optPBE-vdW predicts that GaNiLa₂O₆ in C2/m, #12 has a highest spin moment of any atom of 0.755 μB.

r2SCAN meta-GGA predicts that a neutral In_{Se} center in In₄Sb₃Se in I4̄2m, #121 (32-atom supercell) has a density of electronic states g(E) within roughly 0.4 eV on either side of the Fermi level of 0.158 states/eV per atom.

r2SCAN meta-GGA gives an In_{Zn} center in ZnBeSi₂As₄ in I4̄, #82 (substituted fraction x = 1/4) a computed width of the largest electronic gap close to EF of 1.448 eV and a computed energy of the lowest unoccupied state relative to the highest occupied state of 0.000 eV.

DFT (PBEsol) gives a neutral Al_{Pd} center in Al₉Pd₂Ba in P6/mmm, #191 (24-atom supercell) a density of electronic states g(E) within roughly 0.4 eV on either side of the Fermi level of 0.412 states/eV per atom.

PET-OMat-S (machine-learned potential) gives a neutral V_{N} center in CrTiN in P4/nmm, #129 (relative to the pure elements, supercell of 24 atoms) an E_f of 2.99 eV.

r²SCAN+rVV10 predicts that Bi₃Sb₂Se in C2/m, #12 has a computed Eg of 0.00 eV.

GAM predicts that Pt substituting for Ni (next to 2 Co, 8 Fe and 2 Ni) in Fe4CoNi3 in I4/mmm (1 in 12) has a density of electronic states g(E) within roughly 0.4 eV on either side of the Fermi level of 0.832 states/eV per atom, a spin polarization near EF of -68.06 %, a total magnetic moment per cell of 58.98 μB and a highest spin moment of any atom of 2.826 μB.

r2SCAN meta-GGA predicts that Co₅MnTi₄ in P4/mmm, #123 has a B0 of 160 GPa.

GAM gives a neutral H interstitial in CrIr2Zn in P4/mmm (32-atom cell) a density of electronic states g(E) within roughly 0.4 eV on either side of the Fermi level of 0.740 states/eV per atom.

optB88-vdW gives an As_{Si} center (4-fold site) in AlRh₄Ca₂Si₃ in C222, #21 (substituted fraction x = 1/9) (remark: doubtful: it includes the strain energy of another functional's geometry) an energy of substitution of 0.33 eV.

r2SCAN meta-GGA predicts that a neutral V_{C} center (next to 3 Nb and 3 Ti) in TiNb₂Ta₂C₅ in R3m, #160 (relative to the pure elements, supercell of 40 atoms) has an E_f of 0.87 eV.

vdW-DF3-opt2 predicts that a neutral Se-on-Sn antisite in a sheet of TaSn2Se6 (27-atom cell, from the pure elements) (remark: doubtful: it includes the strain energy of another functional's geometry) has an E_f of 1.53 eV.